Simulation summary

r2SCAN meta-GGA gives rhombohedral EuTiN2 (space group R-3m) a mean atomic volume of 12.2 Å³/atom.

r2SCAN meta-GGA gives cubic GdCoSi3 (space group Pm-3m) a mean atomic volume of 17.4 Å³/atom.

a study of an altermagnet's splitting in HSE06 (with r2SCAN's k-mesh correction) predicts that orthorhombic MnCl2 (space group Pnnm) (remark: from a coarse k-mesh) has an average altermagnetic splitting ⟨ΔE⟩ from HSE06 of 0.118 eV.

r2SCAN meta-GGA predicts that Pd3Zn (space group Pm-3m) has an E_form of -0.32 eV atom⁻¹.

r2SCAN meta-GGA gives La3MnAsO3Te (space group P4/nmm) a magnetization M of 0.00 Bohr magnetons per atom.

HSE06 hybrid DFT predicts that orthorhombic perovskite YGaO3 has a theoretical band gap of 5.82 eV.

DFT (PBE) predicts that monoclinic Si3B2O6(BO3)2 (space group C2) has a mean atomic volume of 28.3 Å³/atom.

r2SCAN+rVV10 gives orthorhombic NiTa4Se3 (space group Pmc21) a magnetization M of 0.00 Bohr magnetons per atom.